First-principles data

At the RPBE on rescaled rev-vdW-DF2 geometries level, F penetration into RhAl(110) (Al/Rh termination) (the most weakly bound atom of an adsorbed layer of 10.6 F atoms/nm² (8 per cell), with the others left on the surface, from its most stable site on the surface to that 2.15 to 4.3 Å deep) (remark: not checked against measurements; the layer reconstructs the surface, and other reconstructions may be lower; metastable, as a structure with another adatom moved lies lower) shows an energy barrier for the entire pathway, neglecting zero-point vibrational energy of 4.23 eV.
At the r²SCAN level, an In atom (bonded to 5 O at 2.09 to 2.17 Å) in amorphous In-Ga-Zn-O (In:Ga:Zn = 3:2:1) (quenched, defect-free, sample ID 7) (remark: such values missed their lab check, which had only other elements; a learned potential made the glass) shows a ¹¹⁵In NMR quadrupolar coupling parameter C_Q of 290 MHz and an electric-field-gradient (EFG) asymmetry η of 0.11.
At the RPBE at r2SCAN's lattice level, a defect pair of a Si atom occupying a Ga lattice site and a Be atom occupying a Ga lattice site in zinc-blende AsGa in F4̄3m (charge 0, Cs symmetry, local vibrational mode: the 2nd highest of 6) shows a harmonic mode frequency ω (64-site supercell, Brillouin zone sampled at one point) of 507 1/cm.
At the r²SCAN level, a Ge dangling bond (backed by three Ge) near the interface of SiO2 on Ge(001) (0.7 Å into the Ge from interface 1, total charge 0, reaction: Ge• + NH3 → Ge-NH2 + H) (remark: one path at one site in one model; the released atom ends up bonded, not free; the bonds that change differ from those named; the end differs between HSE06 and r2SCAN; only H's modes are counted, with one too many at the saddle; not checked against measurements) shows a zero-point energy correction to the forward activation energy, with hydrogen of -0.251 eV, a ΔE_ZPE‡ (forward, D) of -0.177 eV, a ZPVE correction to the reverse reaction barrier with H of -0.115 eV, a ΔE_ZPE,rev (D) of -0.082 eV, a reaction-energy shift from zero-point motion for ¹H of -0.135 eV and a ZPE correction to the reaction energy (D) of -0.096 eV.
At the r2SCAN ΔSCF on r2SCAN+rVV10 geometries level, a Ta atom (bonded to 5 N, and to O of the surface) of intact adsorbed Ta(NMe2)5 on dried a-SiO₂ with strained, exposed Si atoms and 1.4 free OH groups per nm² (surface concentration Γ = 0.69 nm⁻²) (remark: not checked against measurements; one small patch, and a learned potential made the glass; the surface is metastable, as it has a lower form; at best metastable, as a reacted form is lower; less sure for a transition metal in a compound) shows a ΔEB(Ta 4f7/2) relative to Ta bonded to 5 N in gas-phase PDMAT of 1.98 eV, an initial-state part of the Ta 4f7/2 shift (relative to Ta bonded to 5 N in gaseous Ta(NMe2)5) of 2.65 eV and a final-state (screening) part of the Ta 4f7/2 shift (relative to Ta bonded to 5 N in gaseous Ta(NMe2)5) of -0.67 eV.
At the transition-state theory on r2SCAN+rVV10 with rev-vdW-DF2's prefactor level, a single Nb adatom on clean RuAl(110) (remark: this method missed its lab check on barriers; the program warned about an electronic state; the slab's magnetism may be an artefact) shows a single-path hopping rate in the most favorable direction at 25 °C of 1.1e-11 s⁻¹, a single-path hopping rate in the most favorable direction at 100 °C of 5.8e-07 s⁻¹, a single-path hopping rate in the most favorable direction at 250 °C of 0.14 s⁻¹ and a single-path hopping rate in the most favorable direction at 400 °C of 140 s⁻¹.
According to r²SCAN, an H atom (of a hydroxyl; nearest O at 0.995 and 1.54 Å; its O has In at 2.11 Å (which has 5 O), In at 2.18 Å (5 O), In at 2.27 Å (6 O)) at interstitial H (charge -1; as a hydroxyl; nearest metals Ga at 2.3 Å, Ga at 2.6 Å, In at 2.6 Å, Ga at 2.7 Å and In at 2.7 Å) in amorphous In-Ga mixed oxide with a molar In-to-Ga ratio of 1:1 (remark: such values missed their lab check, which had only other elements; a learned potential made the glass; metals trap two of the electrons, and in HSE06 such forms are almost never as stable as charge +1; includes a lasting rearrangement of the glass) has a C_Q(²H) of 0.193 MHz and an electric-field-gradient (EFG) asymmetry η of 0.06.
According to HSE06, the W interstitial in BiSbTe₃ in P2/m (chemically ordered alloy, elemental reservoirs (Δμi = 0 for all species)) (remark: an unsure finite-size correction; a lower state may be missing; a hybrid suits this metal reservoir poorly; not checked against measurements) has a defect formation energy with EF halfway between the VBM and CBM of 2.61 eV, an equilibrium charge state for a mid-gap Fermi level of 3 e, a charge-state +3 formation energy (EF at the VB maximum) of 1.66 eV, a charge-state +2 formation energy (EF at the VB maximum) of 2.06 eV and a charge-state 0 formation energy (EF at the VB maximum) of 2.97 eV.
According to ωB97M-V/SMD//B3LYP-D4, Int2 (SiF₃-OSiH₃ + HF, Si–O cleavage, SiO₂ cluster model, aq.) (1 further explicit water, etchant at 1 mol/L, associative path; at this point: adduct) (remark: a structure keeps a stray imaginary mode) has a Wiberg bond order (WBO) of the silicon–oxygen bond to the leaving group of 0.43, a q_IAO(central Si) of 2.10 e and an IAO-derived partial atomic charge on the O being displaced of -0.85 e.
At the r²SCAN level, YCoSi2 in Cmcm (remark: not checked against measurements) shows an AFS (sum of spin-up and spin-down) of 24.0 Å⁻², a Fermi velocity averaged over the Fermi surface of 5.76 ×10⁵ m/s and a DOS at EF of 0.430 states/(eV atom).
According to PBEsol on r2SCAN+rVV10 geometries, a freestanding (101)-oriented ZrO₂ thin film 8 cation layers thick, cut from the ferroelectric orthorhombic Pca2_1 phase (polar axis along c, 1×2 supercell, 1 O²⁻ transferred from the negative to the positive surface per 74 Å²) (remark: not checked against measurements; the bare film is only metastable) has a reaction energy per pair of charges placed on the surfaces, relative to the clean slab (negative if favourable) of -1.537 eV.
At the HSE06 level, a Si dangling bond with three N back-bonds and added NH₂ near the Si₃N₄ interface on the polar faces of GaN (1.0 Å into amorphous Si₃N₄ from interface 2 (N face, (0001̄), of GaN)) (remark: one site in one model; shallow levels aren't counted; a lower structure may be missing; the carrier is trapped on other atoms nearby) shows a preferred charge state in the p-type limit (Fermi level at the GaN VBM) of 1 e and a thermodynamically stable charge state at EF = E_CBM in GaN of 0.00 e.